Formula  Space group  Method  Valence-band spin-splitting energy [meV]  k-linear spin-splitting coefficient of the valence band [eV Å]  Conduction-band spin splitting Δ_c [meV]  Spin-splitting coefficient α for conduction electrons [eV Å]
triclinic C2H8NNaO6P2  P-1  r2SCAN + spin-orbit coupling  0.00  0.00  0.00  0.00